First-principles data

Formula & Space group & System & Functional & Remark & Result \\
\hline
reaction Al(acac)I2* → Al(acac)I* + I* on Al-terminated NiAl(100) & - & acac: acetylacetonate & r2SCAN+rVV10//rev-vdW-DF2 & the same calculation in rev-vdW-DF2 missed its lab check; the barrier may be too low, as DFT didn't follow the whole path & activation barrier from the adsorbed reactant 0.28 eV; energy of the transition state relative to the gas-phase reactant -3.75 eV \\
cubic indium(III) oxide & - & C–H defect pair (C$_{O}$–H$_{i}$), charge 0, spin 1/2, about C1 symmetry, nucleus: In with 5 O at 2.12 to 2.22 Å, 1 H at 2.21 Å and 1 C at 2.48 Å, 2.48 Å from the atom with the most spin & r2SCAN on HSE06 geometries & this charge is never the stable one & quadrupole coupling eQVzz/h of ¹¹⁵In 190 MHz; net spin on the atom (in its Voronoi cell) 0.026 electrons \\
surface reaction CHCHCCHO(ads) + O(ads) → CHCHCCO(ads) + OH(ads) on Rh(100) & - & - & r2SCAN+rVV10//rev-vdW-DF2 & the same calculation in rev-vdW-DF2 missed its lab check & activation barrier from the separately adsorbed reactants 1.73 eV \\
β-Si$_3$N$_4$(0001) surface terminated with 6.0 NH$_2$ and 6.0 NH per nm² & - & band of the umbrella of CH3 bonded to N (2 modes per cell) at the reacting site after the step N-H* + Mo(NtBu)2(NMe2)2 → N-Mo(NtBu)2(NMe2)* + HNMe2, 1.5 nm² cell & DFT (PBEsol) & not checked against measurements; the product may have lower forms; rough, from few k-points & infrared intensity (per cell, summed over both in-plane directions) 6.5 km/mol \\
interstitial O near the interface of Al2O3 on Ga-terminated GaAs(001) & - & 6.2 Å into the amorphous Al2O3 from interface 1, the upper cation-terminated (001) face of GaAs against Al2O3, bonded to 1 Al + 1 O at charge 0, bonded to 3 Al at charge -2, Fermi level at the VBM of GaAs, against O2 molecules & HISS & one site in one model; not checked against measurements & formation energy (charge 0) 0.50 eV \\
amorphous indium-gallium oxide (1:2 In:Ga) & - & Ga atom (bonded to 4 O and 1 H; to 5 O without the defect; 1.74 Å from the defect) at an O vacancy holding one H (charge +1; as H on metal; the missing O was bonded to 3 Ga; nearest metals Ga at 1.7 Å, Ga at 1.9 Å, Ga at 2.2 Å, In at 3.2 Å and Ga at 3.7 Å) & LAK on r2SCAN geometries & such values missed their lab check; a learned potential made the glass; includes a lasting rearrangement of the glass; the sign means little, as η is near 1 & quadrupole coupling C_Q of ⁷¹Ga 14.9 MHz \\
amorphous indium-gallium oxide (1:5 In:Ga) & - & 13 non-hydroxyl O atoms (those within 4 Å of the defect) at interstitial H (charge -1; as a hydroxyl; nearest metals Ga at 2.5 Å, Ga at 2.5 Å, Ga at 2.6 Å, Ga at 2.6 Å and Ga at 2.9 Å) & r2SCAN meta-GGA & not checked against measurements; a learned potential made the glass; metals trap two of the electrons, and in HSE06 such forms are almost never as stable as charge +1; includes a lasting rearrangement of the glass; without the cell's charged background, about 0.2 eV higher per unit of positive charge & mean initial-state O 1s binding-energy shift (relative to the same atoms without the defect) -0.07 eV \\
dititanium nitride & P4$_2$/mnm & S at a vacancy trap on the Ti sublattice, S next to 5 Ti and 4 N & PBEsol on rescaled r2SCAN geometries & not checked against measurements; the lowest interstitial has a host atom off its site, which may take a high barrier to reach; in the undisturbed crystal it would dissolve less, bind to vacancies more strongly and perhaps move faster & binding energy of interstitial S to the vacancy (positive if they attract, without zero-point energy) 1.43 eV; binding energy of interstitial S to the vacancy (positive if they attract, with zero-point energy from r2SCAN) 1.45 eV \\
the gas-phase ion-pair formation e⁻ + BCpMe2 → BCpMe⁺ + CH3⁻ + e⁻ & - & - & PBE0-D3(BJ)//ωB97X-D3(BJ) & not checked against measurements & thermochemical threshold energy at 0 K 8.45 eV \\
conversion of [Cd(C$_6$H$_4$O$_2$)(H$_2$O)$_3$] to [Cd(C$_6$H$_4$O$_2$)(OH)(H$_2$O)]⁻ in water by H⁺ dissociation coupled with H$_2$O elimination & - & ligand, in any protonation state: catecholate & PBE0-D3(BJ)/SMD//B3LYP-D4 with no outer waters and a literature proton hydration energy & the same calculation in ωB97M-V/SMD missed its lab check; the method's mean absolute error on like measurements is 4.1 log units & pKa at 25 °C 11.9 \\
TiN(001)/a-HfO$_2$/TiN(001) stack & - & O atom (bonded to 3 Hf at 2.01 to 2.20 Å; 3.1 Å from the defect's centre; 4.3 Å into the amorphous HfO2 from the electrode's outer plane) at interstitial N (2.2 Å into the amorphous HfO2 from the electrode's outer plane) in a stack & LAK ΔSCF on r2SCAN geometries & atoms' shifts narrowly missed their lab check; one small model of the interface; the stack has a lower, rebuilt form; includes a wider rearrangement of the stack & core-level O 1s binding-energy shift (relative to the same atom without the defect) -1.20 eV \\
InGaZnO4 & - & recoiling O atom, layered, Ga/Zn-ordered structure, axes b < a < c, bonded to 2 Ga and 2 Zn, 182-atom cell at 0 K, kicked about 3° off [010], 33° from pointing at a bonded neighbour, on a line that passes 0.2 Å from the O atom 3.3 Å ahead, one trajectory after a recoil of 17.2 eV & HSE06 on r2SCAN geometries & not checked against measurements; may be off, as a trajectory didn't conserve energy well; may depend on the k-points and the cell's size & potential energy over the perfect crystal's (at the trajectory's highest frame) 13.44 eV \\
ML TiOCl$_2$ (structure type: NbOI$_2$) & - & uniform polarization reversal at fixed lattice & DFT (PBEsol) & not checked against measurements & switching barrier 102.74 meV per 8-atom cell \\
Si(100)-(2×1), with one H on each dimer atom & - & one impact of a neutral 50 eV Ar atom, incident at 55° from the normal, on a line that passes 1.07 Å from H 1.4 Å above the top and 1.85 Å from Si at the top, slab at 0 K, depths below the host's highest atom, negative above it & r2SCAN molecular dynamics & one trajectory, not a mean & distance from the projectile to its nearest atom (at 27.7 fs) 2.13 Å; distance from the projectile to its nearest atom (at 32.4 fs) 1.80 Å; distance from the projectile to its nearest atom (at 41 fs) 1.50 Å; distance from the projectile to its nearest atom (at 53.2 fs) 2.47 Å; distance from the projectile to its nearest atom (at 96.1 fs) 2.30 Å; distance from the projectile to its nearest atom (at 134.6 fs) 2.42 Å \\
B-Nb2O5 & C2/c & interstitial Cu & HSE06 hybrid DFT & a lower state may be missing; a less sure level; may be too deep; less sure for a partly filled d or f shell; the host's gap is unsure; this method missed its lab check & transition level below conduction band (+1/0) 0.04 eV \\
Q³ α-cristobalite SiO$_2$(101) surface (4.9 SiOH nm⁻²) & - & band of the symmetric C-H stretch of CH3 bonded to Si (3 modes per cell) at the reacting site before the step O-SiMe3* + SiH2Cl2 → O-SiH2Cl* + SiMe3Cl (earlier: SiMe3(NMe2) binds at O-H and loses NMe2 as HNMe2), 1.6 nm² cell & r2SCAN+rVV10 & - & mean length of the stretching bonds 1.095 Å; Cartesian force constant between the bond's two atoms (along the bond) 30.0 eV/Å² \\